DFT results

When Nb4V2Si5 (Ibam) (r2SCAN structure, axes c < a < b) is calculated with LAK, the Sharvin conductance per unit area through the (001) plane is 0.420 ×10¹⁵ S/m², the Sharvin conductance per unit area through the (100) plane is 0.379 ×10¹⁵ S/m², the Sharvin conductance per unit area through the (010) plane is 0.271 ×10¹⁵ S/m², the Sharvin conductance per unit area through the (110) plane is 0.365 ×10¹⁵ S/m², the Sharvin conductance per unit area through the (101) plane is 0.425 ×10¹⁵ S/m² and the Sharvin conductance per unit area through the (011) plane is 0.416 ×10¹⁵ S/m².
We ran HSE06 on r2SCAN+rVV10 geometries on polar orthorhombic ZrO2 (space group 29) with a cation-site Ce fraction of 6.25% ((001) thin film, in-plane biaxial strain -3%, one Zr30Ce2O64 quasirandom supercell, homogeneous ferroelectric switching along the Pbcm path in which O²⁻ penetrates the cation planes) and found that its theoretical band gap Eg (at the transition state) is 4.00 eV.
We ran ωB97X-D3(BJ) on gaseous B(tBu)Cl2⁺ (doublet, cation of: (tert-butyl)dichloroborane) and found that its zero-point energy correction is 3.439 eV.
We ran GGA-PBEsol on interstitial H at the Al3Sc(111)/Ru(0001) coincidence interface (0.87 nm² of interface per solute atom, supercell with 3:13 surface cells, rotation angle 16.1°, in-plane strains in Ru of 2.7% and 2.7%) (remark: not checked against measurements; an idealized interface, with no sites tried inside the Ru) and found that its segregation energy for the energetically preferred site, interstitial solute in bulk Al3Sc as reference (negative = stable segregation) is -0.65 eV.
When interstitial B in 2H-WS2 (P63/mmc) is calculated with DD-RSH-CAM (remark: a lower state may be missing; a charge may not be stable; this method missed its lab check on levels), the ZPL position for electron capture by a center of charge 0 is 1.07 eV, the lattice reorganization energy λ (e⁻ capture, initial q = 0) is 0.05 eV, the photoluminescence peak energy for radiative recombination of a conduction-band electron with the defect in charge state 0 is 1.03 eV and the PL band width W(300 K) for electron capture by the 0 state is 0.12 eV.
We ran HSE06 hybrid DFT on a nickel substitutional on hafnium in monoclinic hafnium(IV) oxide (spin magnetic moments of 1 and 2 μB in charge states +1 and 0, respectively) (remark: the same atoms are lower as another defect; the spin is unsure; such energies were too low in their lab check) and found that its Eem for electron capture at q = +1 (vertical, if radiative) is 3.90 eV.
We ran B2GP-PLYP-D3(BJ)//ωB97X-D3(BJ) on the gas-phase DI channel e⁻ + CH2F2 → 2e⁻ + CHF2⁺ + H (remark: this method's mean absolute error is over its lab check's limit) and found that its thermodynamic energy threshold E_thr at 0 K is 12.92 eV.
We ran r2SCAN+rVV10//rev-vdW-DF2 on C2H6 adsorbed on the Al/Rh termination of RhAl(110) (remark: the same calculation in rev-vdW-DF2 missed its lab check on binding energies) and found that its free energy of adsorption with harmonic vibrational contributions at 200 °C and 10 Pa is 0.66 eV, its free energy of adsorption with harmonic vibrational contributions at 300 °C and 10 Pa is 0.85 eV and its free energy of adsorption with harmonic vibrational contributions at 400 °C and 10 Pa is 1.04 eV.
We ran ωB97M-V//ωB97X-D3(BJ) on the gas-phase dissociative electron attachment e⁻ + TaOF2 → TaOF⁻ + F (remark: not checked against measurements) and found that its thermodynamic energy threshold E_thr at 0 K is 4.98 eV.
When a Si atom (bonded to 2 H and 2 N, and to 2 Ni of the surface) of intact adsorbed SiH2(NMe2)2 on clean (110) surface of NiAl (surface coverage 1.08 nm⁻²) is calculated with r2SCAN on r2SCAN+rVV10 geometries, the Bader effective charge of silicon in the ground state is 2.22 e, the final-state partial charge on Si from Bader analysis, including the charge of the core hole is 1.31 e and the gain in QTAIM electron population of the adsorbate due to the core hole (exaggerates the charge transfer) is 1.06.
We ran transition-state theory on r2SCAN+rVV10 on the reaction HfCp2Cl2 → Hf(C5H5)2Cl* + Cl* (HfCp2Cl2 = dichlorobis(cyclopentadienyl)hafnium) at a full inhibitor layer of acetylacetone (enol) (bound by Hacac → C5H7O2* + ½ H2; 2.7 per nm²) on clean W(110) (cell footprint 1.48 nm², gas pressure set to 10 Pa) (remark: not checked against measurements; a product has no bond to the surface, and might desorb; other bonds change too; the inhibitors move aside, over an unknown barrier; with estimated vibrations) and found that its log10 of the back-reaction rate constant in s⁻¹ at 250 °C is 11.5.
When a boron substitutional on silicon in alpha-quartz silicon(IV) oxide (No. 154) (overall spin moment 2 μB when the defect charge is +1, 1 μB when it is 0, metastable arrangement when it is 0) is calculated with DD-r2SCAN (remark: the same atoms are lower as another defect), the ΔQ (+1/0) is 4.10 amu^½ Å and the maximum displacement of any atom between the q = +1 and q = 0 geometries is 0.51 Å.
We ran r2SCAN meta-GGA on a zirconium substitutional on gallium in IGZO (No. 160) and found that its nearest-neighbour Zr–O distance, charge state +1 is 2.00 Å and its off-centre displacement of the Zr atom at charge +1 is 0.02 Å.
We ran TASK on interstitial H near the interface of SiO2 on GaN(1-100) (5.7 Å into the GaN from interface 1, bonded to 1 Ga + 1 N at charge +1, bonded to 3 Ga at charge -1) (remark: one site in one model; the same calculation in HSE06 missed its lab check) and found that its Et − Ev (+1/-1), GaN is 2.34 eV.
We ran r2SCAN meta-GGA on a pair made of an aluminum substitutional on hafnium and a missing oxygen atom in hafnium zirconate (No. 7) (polar orthorhombic phase, Hf and Zr in alternate (001) planes, charge +1, on the O site with 2 Hf at 2.04 to 2.13 Å and 1 Zr at 2.17 Å, atom: Zr with 6 O at 2.01 to 2.18 Å, 2.4 Å from the defect) and found that its ground-state partial charge on zirconium from Bader analysis is 2.63 e and its defect-induced change in the Bader charge on zirconium is -0.04 e.
We ran transition-state theory on r2SCAN+rVV10 on the reaction SnCl4 → SnCl3* + Cl* (opening one of the surface's Si-Si bonds) on hydrogen-terminated silicon (110) surface with one H atom on each topmost Si (cell footprint 1.25 nm², gas pressure set to 10 Pa) (remark: this method missed its lab check on sticking probabilities; a lower path may exist; the product can fall back, so it assumes a further step that takes 1 s; with estimated vibrations) and found that its log10 of net reaction events per site per second at 150 °C, disregarding competing reactions is -23.0, its log10 of net reaction events per site per second at 250 °C, disregarding competing reactions is -18.6, its log10 of net reaction events per site per second at 350 °C, disregarding competing reactions is -16.9 and its log10 of net reaction events per site per second at 450 °C, disregarding competing reactions is -16.3.